Computed values

[r2SCAN+rVV10 on rev-vdW-DF2 geometries] clean wz-ZnO(10-10) surface, ordered monolayer of the carboxylic acid C7H5F9O2 (R-COOH → RCOO* + H*, R = 1H,1H,2H,2H-perfluorohexyl, H* on a surface anion) (remark: not checked against measurements; a small difference, which magnifies errors): ΔE_rxn per additional molecule for a coverage change from 1.99 to 2.39 nm⁻² (exothermic if negative) = -2.2 eV, ΔE_rxn per additional molecule for a coverage change from 2.39 to 2.98 nm⁻² (exothermic if negative) = -3.3 eV
[optB88-vdW on rev-vdW-DF2 geometries] bare AlN(10-10), ordered monolayer of the thiol C4H10S (R-SH → RS* + H*, R = butyl, H* on a surface anion) (remark: not checked against measurements; a small difference, which magnifies errors): ΔE_rxn per additional molecule for a coverage change from 2.59 to 3.24 nm⁻² (exothermic if negative) = -3.6 eV, ΔE_rxn per additional molecule for a coverage change from 3.24 to 4.32 nm⁻² (exothermic if negative) = -3.1 eV
[rev-vdW-DF2] (111) face of bare iridium, ordered monolayer of the alcohol C10H5F17O (R-OH → RO* + ½ H2, R = 1H,1H,2H,2H-perfluorodecyl) (remark: not checked against measurements; a thicker slab probably binds a little more strongly; a small difference, which magnifies errors): ΔE_rxn per additional molecule for a coverage change from 2.24 to 2.62 nm⁻² (exothermic if negative) = -0.6 eV, ΔE_rxn per additional molecule for a coverage change from 2.62 to 3.14 nm⁻² (exothermic if negative) = -0.9 eV